Computed values

We ran HSE06 with spin–orbit coupling on electrons in gallium(III) sulfide (Ga$_2$S$_3$) [I4$_1$md] and found that its thermopower at 600 K for a doping level of 1e+18 cm⁻³ is -589 μV K⁻¹, its thermopower at 600 K for a doping level of 1e+19 cm⁻³ is -396 μV K⁻¹, its thermopower at 600 K for a doping level of 1e+20 cm⁻³ is -223 μV K⁻¹ and its thermopower at 600 K for a doping level of 1e+21 cm⁻³ is -85 μV K⁻¹.

We ran r2SCAN with spin–orbit coupling on electrons in yttrium pyrogermanate (Y$_2$Ge$_2$O$_7$) [C2/m] and found that its thermopower at 600 K for a doping level of 1e+18 cm⁻³ is -484 μV K⁻¹, its thermopower at 600 K for a doping level of 1e+19 cm⁻³ is -289 μV K⁻¹ and its thermopower at 600 K for a doping level of 1e+20 cm⁻³ is -117 μV K⁻¹.

When electrons in RuB2 [Pmmn] is calculated with r2SCAN with spin–orbit coupling (remark: The undoped crystal's own electrons and holes change the coefficient by 10 μV/K or more up to 10²¹ per cm³ at 300 K, up to 10²¹ at 600 K and up to 10²¹ at 900 K, and the second set's often at heavier doping and lower temperature too. Those values hang on the overlap, and on giving electrons and holes the same relaxation time. r2SCAN can close a real gap. HSE06 gives these bands no gap), the thermopower at 600 K for a doping level of 1e+18 cm⁻³ is -1 μV K⁻¹, the thermopower at 600 K for a doping level of 1e+19 cm⁻³ is -1 μV K⁻¹, the thermopower at 600 K for a doping level of 1e+20 cm⁻³ is -1 μV K⁻¹ and the thermopower at 600 K for a doping level of 1e+21 cm⁻³ is -4 μV K⁻¹.

We ran r2SCAN with spin–orbit coupling on holes in lithium monosilicide (LiSi) [I4$_1$/a] (remark: The undoped crystal's own electrons and holes change the coefficient by 10 μV/K or more up to 10¹⁹ per cm³ at 300 K, up to 10²⁰ at 600 K and up to 10²⁰ at 900 K, and the second set's often at heavier doping and lower temperature too. Those values, of which some even have their sign reversed, hang on the gap, and on giving electrons and holes the same relaxation time. r2SCAN usually makes a gap too narrow. HSE06 gives these bands a gap of 0.23 eV) and found that its thermopower at 600 K for a doping level of 1e+18 cm⁻³ is -33 μV K⁻¹, its thermopower at 600 K for a doping level of 1e+19 cm⁻³ is 10 μV K⁻¹, its thermopower at 600 K for a doping level of 1e+20 cm⁻³ is 160 μV K⁻¹ and its thermopower at 600 K for a doping level of 1e+21 cm⁻³ is 74 μV K⁻¹.